Relaxed structures from a DFT study of the reaction O-Mn(iPr-amd)* + N2H4 → O-Mn(NHNH2)* + HiPr-amd (co-reactant's ligand exchange; following O-H* + Mn(iPr-amd)2 → O-Mn(iPr-amd)* + HiPr-amd; the grafted Mn is bonded to one O and one OH of the surface; iPr-amd = N,N'-diisopropylacetamidinato) on α-cristobalite SiO2(101) with 4.9 single silanols per nm²

They can include metastable forms and reference structures, such as a clean host or a free molecule. Learned potentials proposed many of the starting structures, and made any amorphous part.

A slab (H18MnN2O64Si32, net moment 5 μB), relaxed in r2SCAN+rVV10 with the first 40 atoms held:
117
Lattice="12.8567 0 0 -2.0524 12.6918 0 0 0 27.5" pbc="T T F"
H 7.08 2.814 6
H 3.353 5.987 6
H -0.375 9.16 6
H 8.755 12.333 6
H 1.73 0.184 6.474
H 10.859 3.357 6.474
H 7.132 6.53 6.474
H 3.405 9.703 6.474
O 5.86 1.102 7.332
O 2.133 4.275 7.332
O 11.262 7.448 7.332
O 7.535 10.621 7.332
Si 6.589 2.542 7.355
Si 2.862 5.715 7.355
Si -0.866 8.888 7.355
Si 8.264 12.061 7.355
Si 2.254 0.294 7.843
O 9.266 0.518 7.774
Si 11.383 3.467 7.843
O 5.539 3.691 7.774
Si 7.656 6.64 7.843
O 1.812 6.864 7.774
Si 3.929 9.813 7.843
O 10.942 10.037 7.774
O 0 2.816 7.898
O 9.129 5.989 7.898
O 5.402 9.162 7.898
O 1.675 12.335 7.898
Si 5.232 0.017 8.345
O 2.383 1.84 8.29
Si 1.505 3.19 8.345
O 11.512 5.013 8.29
Si 10.634 6.363 8.345
O 7.785 8.186 8.29
Si 6.907 9.536 8.345
O 4.058 11.358 8.29
O 7.806 2.577 8.414
O 4.078 5.75 8.414
O 0.351 8.923 8.414
O 9.48 12.096 8.414
Si 1.65 8.065 8.848
Si 10.777 11.236 8.848
Si 9.104 1.718 8.854
O 10.409 2.671 8.865
Si 5.378 4.895 8.853
O 6.682 5.848 8.863
O 2.952 9.021 8.865
O -0.775 12.19 8.867
O 5.26 0.652 9.828
O 1.505 3.807 9.839
O 10.679 7.007 9.819
O 6.945 10.184 9.819
O 1.453 7.485 10.342
O 10.564 10.642 10.336
O 8.9 1.148 10.35
O 5.186 4.351 10.362
O 5.524 8.499 11.233
Si 4.631 0.409 11.29
Si 0.905 3.577 11.321
O 9.293 5.308 11.258
Si 10.052 6.739 11.275
Si 6.299 9.923 11.269
O 1.79 11.679 11.261
O 0.145 2.145 11.35
O 3.619 1.611 11.648
O 9.003 7.919 11.613
O 5.278 11.111 11.632
O -0.116 4.771 11.686
Si 9.408 1.311 11.879
Si 5.723 4.529 11.88
Si 1.984 7.67 11.858
Si 11.077 10.808 11.859
O 10.884 0.669 12.046
O 7.2 3.906 12.036
O 3.461 7.051 12.034
O -0.299 10.18 12.028
O 2.105 9.24 12.247
O 9.549 2.867 12.301
O 5.836 6.085 12.32
Si 1.23 10.591 12.309
O -1.655 12.363 12.272
O 5.797 0.404 12.406
Si 12.416 1.05 12.381
O 2.11 3.608 12.396
Si 8.739 4.258 12.366
O 11.222 6.78 12.382
Si 4.989 7.459 12.358
O 7.474 9.917 12.381
O 8.391 0.524 12.849
Si 3.426 2.755 12.785
O 4.718 3.72 12.849
Si -0.32 5.932 12.809
O 0.967 6.909 12.847
Si 8.778 9.041 12.76
O 10.072 10.011 12.843
Si 5.061 12.209 12.817
O 5.224 8.116 13.833
O 1.439 11.297 13.776
O -0.233 1.692 13.867
O 9.004 4.86 13.857
H 8.749 5.77 14.043
H 4.972 9.041 13.967
O 8.529 8.301 14.188
O 4.75 11.508 14.213
O 3.235 2.075 14.251
O -0.511 5.332 14.296
H 2.316 1.979 14.522
H 11.481 4.956 14.488
H 7.608 8.296 14.474
H 12.145 1.298 14.598
H 0.951 11.105 14.602
Mn 3.126 11.934 15.125
H 3.071 0.004 16.379
N 1.678 11.926 16.39
H 1.69 10.412 17.706
N 1.695 11.424 17.742
H 2.555 11.697 18.208

A slab (H18MnN2O64Si32, net moment 5 μB), relaxed in r2SCAN+rVV10 with the first 40 atoms held:
117
Lattice="12.8567 0 0 -2.0524 12.6918 0 0 0 27.5" pbc="T T F"
H 7.08 2.814 6
H 3.353 5.987 6
H -0.375 9.16 6
H 8.755 12.333 6
H 1.73 0.184 6.474
H 10.859 3.357 6.474
H 7.132 6.53 6.474
H 3.405 9.703 6.474
O 5.86 1.102 7.332
O 2.133 4.275 7.332
O 11.262 7.448 7.332
O 7.535 10.621 7.332
Si 6.589 2.542 7.355
Si 2.862 5.715 7.355
Si -0.866 8.888 7.355
Si 8.264 12.061 7.355
Si 2.254 0.294 7.843
O 9.266 0.518 7.774
Si 11.383 3.467 7.843
O 5.539 3.691 7.774
Si 7.656 6.64 7.843
O 1.812 6.864 7.774
Si 3.929 9.813 7.843
O 10.942 10.037 7.774
O 0 2.816 7.898
O 9.129 5.989 7.898
O 5.402 9.162 7.898
O 1.675 12.335 7.898
Si 5.232 0.017 8.345
O 2.383 1.84 8.29
Si 1.505 3.19 8.345
O 11.512 5.013 8.29
Si 10.634 6.363 8.345
O 7.785 8.186 8.29
Si 6.907 9.536 8.345
O 4.058 11.358 8.29
O 7.806 2.577 8.414
O 4.078 5.75 8.414
O 0.351 8.923 8.414
O 9.48 12.096 8.414
Si 5.379 4.893 8.848
Si 9.1 1.716 8.852
O 10.409 2.667 8.865
O 6.68 5.849 8.865
Si 1.649 8.065 8.85
O 2.953 9.018 8.865
Si 10.783 11.24 8.853
O -0.774 12.198 8.864
O 5.272 0.71 9.782
O 10.655 6.996 9.828
O 6.871 10.184 9.834
O 1.565 3.782 9.854
O 8.875 1.124 10.337
O 5.192 4.317 10.346
O 1.439 7.485 10.343
O 10.629 10.675 10.358
Si 4.657 0.419 11.227
O 1.917 11.648 11.233
O 0.117 2.144 11.301
Si 0.941 3.535 11.319
O 9.317 5.291 11.299
Si 10.053 6.734 11.303
O 5.543 8.484 11.307
Si 6.305 9.916 11.327
O 3.566 1.565 11.558
O -0.04 4.76 11.672
O 9.022 7.915 11.677
O 5.254 11.052 11.814
Si 9.416 1.291 11.853
Si 5.74 4.488 11.859
Si 1.996 7.657 11.853
Si -1.704 10.857 11.882
O 10.886 0.626 11.98
O 7.208 3.854 12.031
O 3.461 6.999 11.991
O -0.205 10.288 12.076
O 9.583 2.847 12.248
O 2.159 9.218 12.245
O 5.877 0.573 12.266
O 5.84 6.037 12.296
O -1.625 12.416 12.314
Si 12.389 1.067 12.352
Si 8.742 4.224 12.379
O 11.258 6.768 12.379
Si 4.982 7.4 12.372
O 7.533 9.932 12.373
Si 1.348 10.611 12.35
O 2.092 3.479 12.473
Si 3.464 2.666 12.738
O 4.716 3.672 12.818
Si -0.297 5.909 12.787
Si 8.845 9.08 12.798
O 10.142 10.045 12.836
Si 5.023 12.293 12.843
O 8.42 0.519 12.862
O 0.98 6.9 12.856
O 12.508 1.791 13.814
O 1.582 11.276 13.821
O 8.816 4.828 13.877
O 5.172 7.951 13.889
H 4.828 8.817 14.125
H 2.517 11.275 14.101
H 2.901 1.109 14.236
O 3.51 1.855 14.174
H 9.678 5.06 14.239
O -0.641 5.226 14.22
O 8.69 8.48 14.288
O 4.466 11.917 14.294
H -0.257 4.361 14.394
H 7.895 7.976 14.487
H 12.13 1.33 14.566
Mn 5.753 0.88 15.052
H 5.479 4.06 15.515
H 4.194 3.38 16.236
N 5.85 2.258 16.314
N 5.192 3.532 16.334
H 6.43 2.205 17.14

A slab (H18MnN2O64Si32, net moment 5 μB), relaxed in r2SCAN+rVV10 with the first 40 atoms held:
117
Lattice="12.8567 0 0 -2.0524 12.6918 0 0 0 27.5" pbc="T T F"
H 7.08 2.814 6
H 3.353 5.987 6
H -0.375 9.16 6
H 8.755 12.333 6
H 1.73 0.184 6.474
H 10.859 3.357 6.474
H 7.132 6.53 6.474
H 3.405 9.703 6.474
O 5.86 1.102 7.332
O 2.133 4.275 7.332
O 11.262 7.448 7.332
O 7.535 10.621 7.332
Si 6.589 2.542 7.355
Si 2.862 5.715 7.355
Si -0.866 8.888 7.355
Si 8.264 12.061 7.355
Si 2.254 0.294 7.843
O 9.266 0.518 7.774
Si 11.383 3.467 7.843
O 5.539 3.691 7.774
Si 7.656 6.64 7.843
O 1.812 6.864 7.774
Si 3.929 9.813 7.843
O 10.942 10.037 7.774
O 0 2.816 7.898
O 9.129 5.989 7.898
O 5.402 9.162 7.898
O 1.675 12.335 7.898
Si 5.232 0.017 8.345
O 2.383 1.84 8.29
Si 1.505 3.19 8.345
O 11.512 5.013 8.29
Si 10.634 6.363 8.345
O 7.785 8.186 8.29
Si 6.907 9.536 8.345
O 4.058 11.358 8.29
O 7.806 2.577 8.414
O 4.078 5.75 8.414
O 0.351 8.923 8.414
O 9.48 12.096 8.414
Si 1.647 8.063 8.848
Si 10.778 11.239 8.846
Si 9.109 1.718 8.857
O 10.408 2.678 8.863
Si 5.377 4.894 8.855
O 6.682 5.846 8.865
O 2.951 9.018 8.865
O -0.775 12.193 8.865
O 5.243 0.643 9.842
O 1.525 3.852 9.81
O 10.642 7.003 9.827
O 6.953 10.165 9.826
O 1.426 7.457 10.327
O 10.559 10.667 10.338
O 8.964 1.134 10.357
O 5.179 4.342 10.363
O 0.124 2.145 11.23
Si 0.866 3.586 11.248
Si 4.606 0.386 11.303
O 9.23 5.349 11.291
Si 10.003 6.772 11.289
O 5.48 8.527 11.261
Si 6.296 9.929 11.275
O 1.769 11.664 11.274
O -0.179 4.758 11.611
O 8.991 7.976 11.645
O 5.297 11.154 11.59
O 3.601 1.593 11.699
Si 1.952 7.648 11.845
Si 9.431 1.349 11.897
Si 5.681 4.542 11.892
Si 11.096 10.847 11.851
O 3.425 7.016 12.014
O -0.304 10.185 12.017
O 7.145 3.903 12.094
O 10.914 0.756 12.178
O 2.086 9.209 12.22
O 9.532 2.918 12.256
O 5.8 6.099 12.309
O -1.611 12.411 12.251
O 5.766 0.378 12.445
Si 12.472 1.104 12.367
O 2.04 3.624 12.354
Si 8.683 4.286 12.391
O 11.191 6.792 12.387
Si 4.939 7.465 12.363
O 7.448 9.927 12.406
Si 1.229 10.576 12.364
Si -0.37 5.902 12.748
O 8.381 0.567 12.841
Si 3.355 2.782 12.777
O 0.927 6.864 12.825
Si 8.791 9.108 12.795
O 10.057 10.113 12.843
Si 5.086 12.217 12.8
O 4.642 3.751 12.853
O -0.079 1.774 13.837
O 1.41 11.162 13.844
O 8.807 4.909 13.883
O 5.123 8.092 13.852
H 0.849 2.035 13.957
H 5.007 9.043 13.977
O 2.909 2.204 14.227
H 9.689 5.145 14.194
O -0.699 5.199 14.181
O 4.78 11.49 14.19
H -0.438 4.279 14.286
O 8.669 8.47 14.276
H 7.901 7.916 14.446
H 3.46 1.599 14.797
H 0.459 11.821 14.784
Mn 3.018 11.926 14.786
H 1.698 0.519 15.43
N 0.301 12.459 15.658
N 3.699 0.253 15.891
H -0.071 11.903 16.426
H 3.726 0.656 16.819

A slab (H18MnN2O64Si32, net moment 5 μB), relaxed in r2SCAN+rVV10 with the first 40 atoms held:
117
Lattice="12.8567 0 0 -2.0524 12.6918 0 0 0 27.5" pbc="T T F"
H 7.08 2.814 6
H 3.353 5.987 6
H -0.375 9.16 6
H 8.755 12.333 6
H 1.73 0.184 6.474
H 10.859 3.357 6.474
H 7.132 6.53 6.474
H 3.405 9.703 6.474
O 5.86 1.102 7.332
O 2.133 4.275 7.332
O 11.262 7.448 7.332
O 7.535 10.621 7.332
Si 6.589 2.542 7.355
Si 2.862 5.715 7.355
Si -0.866 8.888 7.355
Si 8.264 12.061 7.355
Si 2.254 0.294 7.843
O 9.266 0.518 7.774
Si 11.383 3.467 7.843
O 5.539 3.691 7.774
Si 7.656 6.64 7.843
O 1.812 6.864 7.774
Si 3.929 9.813 7.843
O 10.942 10.037 7.774
O 0 2.816 7.898
O 9.129 5.989 7.898
O 5.402 9.162 7.898
O 1.675 12.335 7.898
Si 5.232 0.017 8.345
O 2.383 1.84 8.29
Si 1.505 3.19 8.345
O 11.512 5.013 8.29
Si 10.634 6.363 8.345
O 7.785 8.186 8.29
Si 6.907 9.536 8.345
O 4.058 11.358 8.29
O 7.806 2.577 8.414
O 4.078 5.75 8.414
O 0.351 8.923 8.414
O 9.48 12.096 8.414
Si 5.375 4.892 8.848
Si 1.648 8.065 8.846
Si 9.105 1.722 8.857
O 10.408 2.675 8.861
O 6.676 5.849 8.866
O 2.956 9.015 8.864
Si 10.782 11.238 8.854
O -0.776 12.196 8.861
O 5.253 0.649 9.828
O 1.491 3.831 9.828
O 10.663 7.01 9.816
O 6.978 10.109 9.856
O 5.15 4.328 10.344
O 1.439 7.484 10.336
O 8.909 1.187 10.364
O 10.607 10.656 10.35
O 9.117 5.426 11.242
Si 9.958 6.811 11.246
O 1.67 11.728 11.232
Si 4.566 0.422 11.267
O 0.015 2.233 11.3
Si 0.825 3.635 11.285
O 5.369 8.617 11.333
Si 6.246 9.986 11.278
O 8.963 8.062 11.508
O 5.331 11.284 11.488
O 3.58 1.663 11.582
O -0.164 4.867 11.62
Si 9.35 1.425 11.908
Si 5.631 4.533 11.872
Si 1.893 7.731 11.867
Si 11.037 10.91 11.892
O 7.101 3.925 12.089
O 3.353 7.076 12.118
O 10.808 0.782 12.163
O 5.743 6.113 12.247
O 2.044 9.301 12.198
O -0.356 10.299 12.205
O -1.714 12.483 12.22
O 9.485 2.997 12.277
O 5.695 0.387 12.419
Si 12.355 1.16 12.407
O 2.008 3.632 12.389
Si 8.633 4.362 12.373
O 11.097 6.8 12.388
Si 4.889 7.47 12.353
Si 1.204 10.672 12.376
O 7.33 9.895 12.517
Si 3.323 2.765 12.741
O 8.272 0.682 12.847
O 4.585 3.78 12.845
Si -0.412 5.984 12.777
O 0.837 7.009 12.841
Si 8.755 9.062 12.766
O 9.94 10.166 12.825
Si 5.018 12.277 12.762
O 8.873 5.005 13.845
O 1.496 11.316 13.845
O 12.535 1.756 13.903
O 5.152 8.109 13.866
H 8.76 5.961 13.958
O 8.589 8.175 14.081
H 2.424 11.292 14.121
O 4.861 11.394 14.071
H 0.573 1.967 14.196
O 2.998 2.033 14.157
O -0.55 5.332 14.248
H 3.336 1.14 14.284
H 11.518 4.808 14.419
H 5.234 7.467 14.58
Mn 6.12 10.021 14.594
H 8.563 8.515 15.106
N 6.97 9.554 16.286
N 8.283 8.996 16.433
H 8.961 9.696 16.726
H 8.289 8.253 17.128
H 6.706 10.018 17.148
